r2SCAN meta-GGA predicts that triclinic ordered Hg0.5Cd0.5Se0.5Te0.25S0.25 (P1) has a calculated density of 6.593 g/cm3, a mean nearest-neighbour distance of 2.623 Å, a cell parameter a of 6.191 Å, a b-axis lattice constant of 6.198 Å, a lattice parameter c of 7.578 Å and an avg. NN distance at the Hg site (4 neighbors) of 2.696 Å.

r2SCAN meta-GGA gives Hf4AgCu (P4/mmm) a calculated density of 12.57 g/cm3, a mean nearest-neighbour distance of 2.918 Å, a cell parameter a of 3.181 Å, a lattice parameter c of 11.56 Å and an avg. NN distance at the Ag site (12 neighbors) of 3.061 Å.

r2SCAN meta-GGA gives tetragonal Au3CaSi (I4mm) a calculated density of 10.82 g/cm3, a mean nearest-neighbour distance of 2.566 Å, a cell parameter a of 4.383 Å, a lattice parameter c of 10.53 Å and an average distance from the Au site to its first coordination shell of 2.431 Å.

HSE06 hybrid DFT gives orthorhombic Br3K2Na (Immm) a calculated density of 2.803 g/cm3, a mean nearest-neighbour distance of 3.153 Å, a cell parameter a of 4.522 Å, a b-axis lattice constant of 6.515 Å, a lattice parameter c of 13.71 Å and a mean nearest-neighbour (NN) distance of bromine for a coordination number of 6 of 3.232 Å.

r2SCAN meta-GGA predicts that RhCu2Al (I4/mmm) has a calculated density of 8.447 g/cm3, a mean nearest-neighbour distance of 2.531 Å, a cell parameter a of 3.580 Å, a lattice parameter c of 7.885 Å and an avg. NN distance at the Rh site (12 neighbors) of 2.619 Å.

r2SCAN meta-GGA predicts that hexagonal In2PTi6 (P-62m) has a calculated density of 5.747 g/cm3, a mean nearest-neighbour distance of 2.606 Å, a cell parameter a of 7.241 Å, a lattice parameter c of 3.486 Å and an avg. NN distance at the In site (9 neighbors) of 2.863 Å.

HSE06 hybrid DFT predicts that orthorhombic magnesium metastannate (Cmcm) has a calculated density of 5.883 g/cm3, a mean nearest-neighbour distance of 2.053 Å, a cell parameter a of 2.993 Å, a b-axis lattice constant of 9.769 Å, a lattice parameter c of 7.376 Å and an avg. NN distance at the Sn site (6 neighbors) of 2.064 Å.

DFT (PBEsol) gives tetragonal BrK2ORb (P4/mmm) a calculated density of 2.940 g/cm3, a mean nearest-neighbour distance of 2.831 Å, a cell parameter a of 5.173 Å, a lattice parameter c of 5.478 Å and an avg. NN distance at the Rb site (2 neighbors) of 2.739 Å.

r2SCAN meta-GGA predicts that tetragonal zirconium diantimonide (I4/mcm) has a calculated density of 7.582 g/cm3, a mean nearest-neighbour distance of 2.913 Å, a cell parameter a of 6.834 Å, a lattice parameter c of 6.278 Å and an avg. NN distance at the Zr site (10 neighbors) of 3.066 Å.

r2SCAN meta-GGA gives tetragonal ordered HgGe0.5Si0.5Bi2 (I-4) a calculated density of 8.043 g/cm3, a mean nearest-neighbour distance of 2.767 Å, a cell parameter a of 6.617 Å, a lattice parameter c of 12.62 Å and an avg. NN distance at the Bi site (4 neighbors) of 2.824 Å.

r²SCAN+rVV10 gives triclinic O8PbSn5 (P-1) a calculated density of 6.597 g/cm3, a mean nearest-neighbour distance of 2.073 Å, a cell parameter a of 4.897 Å, a b-axis lattice constant of 5.852 Å, a lattice parameter c of 8.187 Å and a mean nearest-neighbour (NN) distance of tin for a coordination number of 3 of 2.085 Å.

DFT (PBEsol) gives Mo4Ru3Al (P4/mmm) a calculated density of 10.24 g/cm3, a mean nearest-neighbour distance of 2.701 Å, a cell parameter a of 2.764 Å, a lattice parameter c of 15.16 Å and an avg. NN distance at the Mo site (12 neighbors) of 2.736 Å.

r2SCAN meta-GGA gives monoclinic LaNi2Y (Pm) a calculated density of 6.741 g/cm3, a mean nearest-neighbour distance of 2.751 Å, a mean nearest-neighbour (NN) distance of lanthanum for a coordination number of 7 of 2.949 Å and a mean nearest-neighbour (NN) distance of yttrium for a coordination number of 7 of 2.932 Å.

DFT (PBEsol) predicts that orthorhombic CdMg2Te3 (Imm2) has a calculated density of 4.477 g/cm3, a mean nearest-neighbour distance of 2.791 Å and a mean nearest-neighbour (NN) distance of magnesium for a coordination number of 4 of 2.787 Å.

r2SCAN meta-GGA predicts that tetragonal HfNiSi (P4/nmm) has a calculated density of 10.03 g/cm3, a mean nearest-neighbour distance of 2.478 Å, a cell parameter a of 3.730 Å, a lattice parameter c of 6.315 Å and an avg. NN distance at the Ni site (8 neighbors) of 2.497 Å.

r2SCAN meta-GGA gives monoclinic AsN3NbTa3 (Cm) a calculated density of 12.56 g/cm3, a mean nearest-neighbour distance of 2.271 Å, a cell parameter a of 11.13 Å, a b-axis lattice constant of 2.974 Å, a lattice parameter c of 6.258 Å and a β (conventional cell) of 106.0 deg.

r2SCAN meta-GGA predicts that tetragonal AgHfTi (P4/nmm) has a calculated density of 9.914 g/cm3, a mean nearest-neighbour distance of 2.840 Å, a cell parameter a of 3.473 Å, a lattice parameter c of 9.281 Å and an avg. NN distance at the Ti site (14 neighbors) of 3.074 Å.

r²SCAN+D3(BJ) predicts that GaSb3SeTe5 (Pm) has a calculated density of 6.226 g/cm3, a mean nearest-neighbour distance of 2.850 Å, a cell parameter a of 7.285 Å, a b-axis lattice constant of 4.139 Å, a lattice parameter c of 10.38 Å and a β (conventional cell) of 101.1 deg.

r2SCAN meta-GGA gives orthorhombic ordered Ba0.5Sr0.5PdAl2 (Amm2) a calculated density of 4.794 g/cm3, a mean nearest-neighbour distance of 2.706 Å, a cell parameter a of 7.462 Å, a b-axis lattice constant of 4.281 Å, a lattice parameter c of 11.83 Å and an average distance from the Sr site to its first coordination shell of 3.145 Å.

r2SCAN meta-GGA gives trigonal C3Si2Ti (P3m1) a calculated density of 3.450 g/cm3, a mean nearest-neighbour distance of 1.912 Å, a cell parameter a of 3.146 Å, a lattice parameter c of 7.865 Å and an avg. NN distance at the Ti site (4 neighbors) of 2.009 Å.

r2SCAN meta-GGA gives tetragonal ordered Au2AgZn0.5Cd0.5 (I4/mmm) a calculated density of 14.17 g/cm3, a mean nearest-neighbour distance of 2.854 Å, a cell parameter a of 4.199 Å, a lattice parameter c of 15.71 Å, a mean nearest-neighbour (NN) distance of zinc for a coordination number of 12 of 2.879 Å and a mean nearest-neighbour (NN) distance of cadmium for a coordination number of 12 of 2.879 Å.

DFT (PBEsol) predicts that orthorhombic barium peroxide (Cmcm) has a calculated density of 4.744 g/cm3, a mean nearest-neighbour distance of 1.856 Å, a cell parameter a of 6.050 Å, a b-axis lattice constant of 7.594 Å, a lattice parameter c of 5.160 Å and an avg. NN distance at the Ba site (8 neighbors) of 2.670 Å. Experimentally, BaO2 (tetragonal, I4/mmm) has a density of 5.43 g/cm³.

DFT (PBEsol) gives tetragonal RhRuTa2 (P4/mmm) a calculated density of 15.14 g/cm3, a mean nearest-neighbour distance of 2.733 Å, a cell parameter a of 2.930 Å, a lattice parameter c of 7.231 Å and an avg. NN distance at the Ru site (12 neighbors) of 2.787 Å.

r2SCAN meta-GGA gives triclinic ordered Ag2ZnSiSe1.5S2.5 (P1) a calculated density of 4.793 g/cm3, a mean nearest-neighbour distance of 2.287 Å, a cell parameter a of 6.543 Å, a b-axis lattice constant of 7.163 Å, a lattice parameter c of 7.510 Å and a mean nearest-neighbour (NN) distance of sulfur for a coordination number of 4 of 2.399 Å.